First-principles data

the sublimation 1/4 Cu4(C3H5O2)4(s) → CuC3H5O2(g) (C3H5O2 has SMILES CCC(=O)[O-]), molecular crystal, space group P-1, 2 formula units per primitive cell, an ordered model of a disordered crystal
functional: r²SCAN+rVV10//rev-vdW-DF2
remark: the same calculation in rev-vdW-DF2 missed its lab check on differences between like compounds; the crystal's bond lengths may be wrong, to judge by measurements
static sublimation energy (no vibrations): 305.1 kJ/mol
sublimation enthalpy at 298 K (estimated as the static energy minus 2RT): 300.2 kJ/mol

Al at the (11-24)[1-100] symmetric tilt grain boundary in hcp Ru, substituting for Ru, 1.55 solute atoms per nm²
functional: r²SCAN + Landauer transport
remark: this method missed its lab check on pure metals' clean boundaries; may not be converged
specific resistance added to the clean boundary's: 0.063 fΩ m²
specific resistance: 0.805 fΩ m²
mean electron reflection probability: 58.7 %
Landauer conductance per area: 0.7282 ×10¹⁵ S/m²

Rh substituted at the Ir position in non-crystalline Ir45Ta55, mean over sites
functional: RPBE on r²SCAN geometries
remark: the same calculation in r2SCAN missed its lab check; a learned potential made the glass; only 2 sites gave a value; sites were chosen for an easy hop of the host's atom
activation energy of the vacancy hop relative to Ir's own (barrier difference less binding): -0.10 eV

monoclinic hafnium oxide, complex formed by a carbon dopant on an oxygen site and interstitial hydrogen (C_O–H_i), on the O site with 3 Hf neighbours at a mean 2.08 Å, net spin 0 μB at charge +3 and 1 μB at charge +2, in a metastable form at charge +3
functional: HSE06 hybrid DFT
remark: it has rearranged away from the named sites; one charge is never the lowest (negative U)
mass-weighted displacement ΔQ between the charge states (+3/+2): 5.67 amu^½ Å
largest displacement of an atom between the charge states (+3/+2): 0.77 Å

α-Si3N4 (P31c), H on N's site, on the 2a site with 3 Si neighbours at a mean 1.73 Å
functional: G₀W₀@r²SCAN + r²SCAN relaxation energies
remark: a charge may not be stable; the host's gap may be too narrow; not converged with the cell's size; not checked against measurements
transition level above valence band (0/-1): 4.65 eV
transition level above valence band (-1/-2): 4.54 eV

zinc-blende cadmium sulfide, interstitial nitrogen (N_i)
functional: DD-RSH-CAM
remark: a lower state may be missing; a further charge may be stable; this method missed its lab check
lowest stable charge: 0.00 e

nitrogen-on-oxygen substitutional defect in InGaZnO4 (amorphous), at an O site originally bonded to In at 2.06 Å, Zn at 2.16 Å, In at 2.21 Å, In at 2.24 Å, Fermi level at the conduction band minimum, against ½N2 and ½O2
functional: HISS
remark: a learned potential made the glass; not checked against measurements, and a related check on crystals missed; one site in one model; includes a lasting rearrangement of the glass
formation energy (charge -1): 3.60 eV

MoC (P-6m2), Ru migration by the vacancy mechanism, on C's site, paired with a vacancy of C
functional: r2SCAN meta-GGA
Bader charge of Ru (at the transition state): -0.68 e
magnetic moment of Ru (at the transition state): 0.02 μB
relaxation volume (at the transition state): 15.5 Å³
shortest Ru-C distance (at the transition state): 2.17 Å
shortest Ru-Mo distance (at the transition state): 2.28 Å

the reaction CH2CHCH* → CHCHCH* + H* on Al/Rh-terminated RhAl(110)
functional: RPBE//rev-vdW-DF2
remark: not checked against measurements
reaction energy (each species adsorbed separately): 0.14 eV

amorphous InZnO_x (In/Zn = 1/1), In atom (bonded to 5 O at 2.06 to 2.31 Å), defect-free, quenched sample 4
functional: r2SCAN meta-GGA
remark: such values missed their lab check, which had only other elements; a learned potential made the glass
quadrupole coupling C_Q of ¹¹⁵In: 201 MHz
field-gradient asymmetry η: 0.79

SiGe oxide etching by OH⁻(aq) (cluster SiF3-OGe(OH)3, Si-O bond broken), 3 further explicit waters, etchant at 1 mol/L, associative path
functional: r²SCAN-D4/SMD//B3LYP-D4
remark: this method missed its lab check; the vibrations don't confirm a saddle
Gibbs energy of the fourth transition state relative to the separated reactants (Si-O breaks, 25 °C): -20.6 kJ/mol

wurtzite Al0.67Sc0.33N doped with Ge (18.8% of cation sites), charge-compensated by cation vacancies (6.25% of cation sites), stress-free, one quasi-random Al20Sc16Ge9N48 cell
functional: HSE06 on r²SCAN+rVV10 geometries
remark: this method missed its lab check
computed band gap (counting any defect levels): 3.33 eV

dissociative electron attachment to gas-phase IrBr3 yielding Br⁻ and IrBr2
functional: CCSD(T)//ωB97X-D3(BJ)
remark: not checked against measurements
thermochemical threshold energy at 0 K: -1.25 eV

amorphous In-Ga-Zn oxide (In:Ga:Zn = 3:1:2), O atom (bonded to 2 In and 2 Zn; 3.53 Å from the defect) at an O vacancy holding one H (charge +1; as H on metal; the missing O was bonded to 3 In; nearest metals In at 2.0 Å, In at 2.3 Å, In at 2.5 Å, Zn at 3.6 Å and In at 3.7 Å)
functional: LAK on r²SCAN geometries
remark: such values missed their lab check; a learned potential made the glass
quadrupole coupling C_Q of ¹⁷O: 0.49 MHz

gas-phase formation of Zr(NH2NH)Cl3 and HCl from ZrCl4 and N2H4 by protonolysis
functional: PW6B95-D3(BJ)//ωB97X-D3(BJ)
remark: the same calculation in ωB97M-V missed its lab check on activation energies; the saddle lies below the separated products
activation enthalpy at 298 K (from separated reactants, singlet path): 15.8 kJ/mol

single Cu adatom on Ta(110) with Mo in a quarter of its top layer
functional: r²SCAN+rVV10
remark: the added element's arrangement is assumed
distance to the nearest Ta atom (at the easiest hop's saddle): 2.50 Å
height above the clean surface's outermost atom (at the easiest hop's saddle): 1.99 Å
Bader charge (at the easiest hop's saddle): -0.40 e
magnitude of its Hirshfeld spin moment (at the easiest hop's saddle): 0.00 μB

SiO2 on the polar faces of GaN, N atom (bonded to 1 H at 1.02 Å and 3 Ga at 1.93 Å; 0.9 Å into the GaN from the interface at the N face (000-1) of GaN) in a stack
functional: HSE06 ΔSCF
remark: atoms' shifts narrowly missed their lab check; one small model of the interface
core-level N 1s binding-energy shift (relative to the mean line inside the GaN): 0.56 eV

zinc-blende gallium phosphide, As_i diffusion, path: the lowest for long-range travel, charge -1
functional: HSE06 hybrid DFT
remark: a rival form or path lies close; not checked against measurements
lowest principal value of the saddle's elastic dipole less the ground state's orientation average (positive if it expands the crystal): -9.5 eV
middle principal value of the saddle's elastic dipole less the ground state's orientation average (positive if it expands the crystal): 4.1 eV
highest principal value of the saddle's elastic dipole less the ground state's orientation average (positive if it expands the crystal): 4.6 eV

ditantalum silicide (Ta2Si) (I4/mcm), tantalum monovacancy (VTa)
functional: r²SCAN + dilute-defect thermodynamics with r²SCAN vibrations
remark: this method missed its lab check on diffusion in compounds
log10 of the equilibrium concentration per lattice site at 400 °C (stoichiometric crystal): -20.0
log10 of the equilibrium concentration per lattice site at 400 °C (0.2 at.% excess Si): -14.6
log10 of the equilibrium concentration per lattice site at 400 °C (0.2 at.% excess Ta): -27.4

gaseous AlCl2(NC4H8), name: dichloro(pyrrolidino)aluminium
functional: ωB97X-D3(BJ)
Al-Cl distance (center to ligand): 2.083 Å
Al-N distance: 1.745 Å
Cl-Al-Cl angle: 119 degrees
Cl-Al-N angle: 120 degrees

the gas-phase dissociative ionization e⁻ + InMe(OMe)2 → InMe(OMe)⁺ + OCH3 + 2 e⁻
functional: ωB97M-V//ωB97X-D3(BJ)
remark: not checked against measurements
thermochemical threshold energy at 0 K: 9.63 eV

Al2Ca (Fd-3m), interstitial oxygen (O_i)
functional: PBEsol + defect scattering theory
remark: not checked against measurements
residual resistivity in the dilute limit: 11.8 μΩ cm per at.%

hydrogenated amorphous silicon carbonitride (SiCN:H) with 39% H (modelled as Si36N22C28H54), reaction Si-N + HBr → Si-Br + H-N of one molecule with one Si-N bond, at one 1.77 Å bond picked as typical, with the attacked Si bonded to 3 N and 1 C, and the leaving N to 3 Si at angles of 118° and 122° to the bond
functional: r²SCAN+rVV10
remark: not checked against measurements; the glass is a bond-switching model; the molecule is no longer intact at the start
energy of the molecule beside the bond before it reacts (relative to the free gas and the empty glass): -0.72 eV

Pt(111) with adsorbed Si2H6 and no other surface species or termination layer, coverage 0.94 per nm², reacted: split into 2 × SiH (on Pt) and 4 × H (on Pt), 4 Si-H and 1 Si-Si bonds opened
functional: rev-vdW-DF2
shortest bond from adsorbate Si to surface Pt: 2.27 Å

ZnCl2 bulk phase (Pna21), etch reaction ZnCl2(s) + 2 CH3CN(g) → ZnCl2(CH3CN)2(g)
functional: rev-vdW-DF2//r²SCAN+rVV10
remark: only r2SCAN+rVV10 has a lab check's verdict
overall reaction energy per atom removed: 0.33 eV

gaseous GaMe(SMe)⁺, singlet, cation of: (methanethiolato)(methyl)gallium
functional: ωB97X-D3(BJ)
zero-point energy: 2.064 eV

wurtzite GaN with Ti on 12.5% of the cation sites and compensating vacancies on 4.17% of the cation sites, stress-free, one quasi-random Ga40Ti6N48 cell, single domain
functional: HSE06 hybrid DFT
remark: not checked against measurements
piezoelectric constant e33: 0.93 C/m²
piezoelectric constant e31: -0.30 C/m²
piezoelectric constant e15: -0.22 C/m²
piezoelectric constant e31,f of a clamped film: -0.59 C/m²

bare TiN(100) versus amorphous SiO2 with 4.1 OH per nm², initial uptake of tricarbonyl(trimethylenemethane)ruthenium after the inhibitor acetylacetone (enol) (100 Pa; a layer with a one-molecule gap in each cell wherever it stays), precursor at 10 Pa
functional: transition-state theory on optB88-vdW//r²SCAN+rVV10 (no better than guessing on published processes)
remark: r2SCAN+rVV10 missed its lab check on sticking probabilities; first steps on ideal surfaces, not a film's selectivity; one patch of a glass that a learned potential made; the reference surface relaxed to a lower form; the slab has a lower form; this approach missed its lab check on selectivity; uptake on TiN(100) may be too low
log10 of the uptake rate on TiN(100) over that on SiO2 (150 °C): -24.4

fluorinated wurtzite ZnO (10-10) surface with an F coverage of 11.9 nm⁻², ligand transfer F* + NbCl5 → Cl* + NbFCl4, which hands Cl to a top Zn atom (originally bonded to 4 F and 1 O), 1.34 nm² cell
functional: r²SCAN+rVV10
remark: this method missed its lab check on barriers; a higher saddle may lie on the way; a lower path may exist; much of the barrier may be the way back from a partly reacted state; the surface is metastable, as it has a lower form
transition-state energy (relative to the separated reactants): -1.45 eV
reverse barrier (from the adsorbed products): 0.48 eV
overall barrier (largest rise from any state to a later one, desorption included): 1.15 eV

bare (100) face of TiN, C atom (bonded to 3 H and C; one of 2 alike) of intact adsorbed 3-hexyne, coverage 0.86 per nm²
functional: PBEsol ΔSCF on r²SCAN+rVV10 geometries
remark: its lab check passed, but had no case like this; a bond of the surface opens; the hole is probably overscreened in this small cell
core-level C 1s binding energy (from the Fermi level, calibrated to one measured line): 285.59 eV

Al(N(CH3)2)(C2H5)* → Al(C2H5)* + N(CH3)2* on the Al-terminated Al3Ta(110) surface
functional: rev-vdW-DF2
remark: this method missed its lab check
activation barrier from the adsorbed reactant: 0.94 eV

wurtzite AlN (P63mc), Mg on Al's site, charge 0, spin 1/2, about C3v symmetry, nucleus: Mg with 4 N at 1.99 to 2.25 Å, part of the defect, 2.25 Å from the atom with the most spin
functional: HSE06 hybrid DFT
remark: the isotropic part lacks core polarization
isotropic ²⁵Mg hyperfine coupling a: 9.17 MHz
axial ²⁵Mg hyperfine coupling b (A∥ = a + 2b): -1.75 MHz